Computed values

low-density amorphous InGaZnO4 (4.75 g/cm³), O atom (of a hydroxyl; neighbours In at 2.24 Å (which has 6 O), In at 2.25 Å (6 O), In at 2.25 Å (5 O); H at 0.977 Å; 0.98 Å from the defect) at interstitial H (charge +1; as a hydroxyl; nearest metals In at 2.8 Å, In at 2.8 Å, Ga at 2.8 Å, In at 2.9 Å and Ga at 2.9 Å) | r2SCAN (remark: not checked against measurements; a learned potential made the glass; without the cell's charged background, about 0.2 eV higher per unit of positive charge; with the core hole its sign may differ) | initial-state O 1s core-level binding energy shift relative to the O average in the defect-free film 1.18 eV | O 1s binding energy shift in the initial-state approximation, relative to the same atom without the defect 1.68 eV